DFT results

When an interstitial rhodium atom (Rh$_{\mathrm{i}}$) in baddeleyite-type HfO$_2$ (charge +2, spin 1/2, about Ci symmetry, nucleus: O with 1 Rh at 2.01 Å and 3 Hf at 2.16 to 2.19 Å, 2.01 Å from the atom with the most spin, mean of 2 alike) is calculated with DD-PBE0 on HSE06 geometries, the Fermi contact hyperfine coupling a$_{iso}$ of ¹⁷O is -2.30 MHz, the electron–nuclear dipolar coupling constant T for ¹⁷O (A∥ = A$_{iso}$ + 2T) is -0.84 MHz, the ¹⁷O quadrupole coupling constant is -4.71 MHz and the spin-up minus spin-down electron count in the atom's Voronoi cell is 0.001 electrons. We ran DD-PBE0 on HSE06 geometries on tellurium replacing oxygen (TeO) in monoclinic ZrO$_2$ [P2$_1$/c] (charge +1, spin 1/2, on the O site with 3 Zr at a mean 2.09 Å, about C1 symmetry, nucleus: O with 4 Zr at 2.18 to 2.30 Å and 1 O at 2.51 Å, 2.88 Å from the atom with the most spin) (remark: this charge is never the stable one) and found that its Fermi contact hyperfine coupling a$_{iso}$ of ¹⁷O is -27.2 MHz, its electron–nuclear dipolar coupling constant T for ¹⁷O (A∥ = A$_{iso}$ + 2T) is -6.90 MHz and its spin-up minus spin-down electron count in the atom's Voronoi cell is 0.053 electrons. When Bi on Ga's site in β-Ga2O3 [C2/m] (charge +1, spin 1/2, on the Ga site with 6 O at a mean 2.00 Å, about Cs symmetry, nucleus: O with 3 Ga at 1.89 to 2.13 Å and 1 Bi at 2.20 Å, 2.2 Å from the atom with the most spin) is calculated with r2SCAN on HSE06 geometries (remark: in a test radical the isotropic part was over 25% off the all-electron value), the Fermi contact hyperfine coupling a$_{iso}$ of ¹⁷O is -48.1 MHz and the electron–nuclear dipolar coupling constant T for ¹⁷O (A∥ = A$_{iso}$ + 2T) is -17.0 MHz. When a pair made of an interstitial hydrogen atom and calcium replacing aluminum (H$_{\mathrm{i}}$–Ca$_{\mathrm{Al}}$) in alpha-Al$_2$O$_3$ (charge +1, spin 1/2, about C1 symmetry, nucleus: O with 4 Al at 1.87 to 2.24 Å and 1 O at 2.10 Å, with the most spin) is calculated with r2SCAN on HSE06 geometries (remark: in a test radical the isotropic part was over 25% off the all-electron value), the Fermi contact hyperfine coupling a$_{iso}$ of ¹⁷O is -85.9 MHz and the electron–nuclear dipolar coupling constant T for ¹⁷O (A∥ = A$_{iso}$ + 2T) is -82.8 MHz. We ran HSE06 on a pair made of an interstitial copper atom and sulfur replacing oxygen (Cu$_{\mathrm{i}}$–S$_{\mathrm{O}}$) in α-quartz SiO$_2$ (charge 0, spin 1/2, about C1 symmetry, nucleus: O with 2 Si at 1.62 Å, 3.21 Å from the atom with the most spin) (remark: this charge is never the stable one) and found that its Fermi contact hyperfine coupling a$_{iso}$ of ¹⁷O is -8.88 MHz, its electron–nuclear dipolar coupling constant T for ¹⁷O (A∥ = A$_{iso}$ + 2T) is -0.72 MHz, its ¹⁷O quadrupole coupling constant is -5.14 MHz, its electric field gradient asymmetry parameter is 0.38, its spin-up minus spin-down electron count in the atom's Voronoi cell is 0.011 electrons and its s-projected spin magnetization within the atom's PAW sphere is 0.001 electrons. When a pair made of lanthanum replacing hafnium and aluminum replacing silicon (LaHf–AlSi) in HfSiO$_4$ [I4$_1$/amd] (charge -1, spin 1/2, about C1 symmetry, nucleus: O with 1 Si at 1.64 Å and 2 Hf at 2.14 to 2.28 Å, 2.37 Å from the atom with the most spin) is calculated with r2SCAN on HSE06 geometries (remark: in a test radical the isotropic part was over 25% off the all-electron value), the Fermi contact hyperfine coupling a$_{iso}$ of ¹⁷O is -38.5 MHz and the electron–nuclear dipolar coupling constant T for ¹⁷O (A∥ = A$_{iso}$ + 2T) is -28.4 MHz. We ran r2SCAN on HSE06 geometries on a pair made of aluminum replacing germanium and aluminum replacing germanium (AlGe–AlGe) in tetragonal GeO$_2$ (charge -1, spin 1/2, about Cs symmetry, nucleus: O with 2 Ge at 1.85 to 1.87 Å and 1 Al at 1.91 Å, 2.67 Å from the atom with the most spin, mean of 2 alike) (remark: in a test radical the isotropic part was over 25% off the all-electron value) and found that its Fermi contact hyperfine coupling a$_{iso}$ of ¹⁷O is -6.02 MHz and its electron–nuclear dipolar coupling constant T for ¹⁷O (A∥ = A$_{iso}$ + 2T) is -6.43 MHz. When a pair made of fluorine replacing oxygen and aluminum replacing titanium (FO–AlTi) in rutile TiO$_2$ (charge +1, spin 1/2, about C1 symmetry, nucleus: O with 2 Ti at 1.90 to 1.99 Å and 1 Al at 1.92 Å, 2.67 Å from the atom with the most spin) is calculated with DD-PBE0 on HSE06 geometries, the Fermi contact hyperfine coupling a$_{iso}$ of ¹⁷O is -5.00 MHz, the electron–nuclear dipolar coupling constant T for ¹⁷O (A∥ = A$_{iso}$ + 2T) is -5.30 MHz and the spin-up minus spin-down electron count in the atom's Voronoi cell is 0.030 electrons.